r2SCAN ΔSCF on r2SCAN+rVV10 geometries gives a surface O atom (bonded to H and 2 Hf; 0.4 Å below the adsorbate-free surface's top heavy atom) beside reacted HF (split into F (on Hf) and H (on O)) on bare amorphous HfO2 (coverage 0.84 per nm²) (remark: its lab check passed, but had no case like this; one small patch, and a learned potential made the glass; other products may be lower) an O 1s BE (vs. E_vac of the adsorbate-free surface, one-point calibration to experiment) of 537.31 eV, an O 1s binding energy shift relative to the substrate peak of 1.70 eV, an initial-state contribution to the O 1s core-level shift relative to the substrate peak of 0.55 eV and an O 1s final-state shift vs. the substrate line of 1.15 eV. rev-vdW-DF2 on r2SCAN+rVV10 geometries predicts that the reaction S-S + CH3OH → S-OCH3 + H-S of one molecule with one S-S bond in amorphous GeS2 (at the bond with the lowest transition state found) (remark: barely checked against measurements; a learned potential made the glass; probably about 0.2 eV too low, to judge by coupled cluster on molecules; a higher saddle may lie on the way) has an activation barrier ΔE‡ referenced to the molecule's most stable precursor state at the bond of 2.24 eV.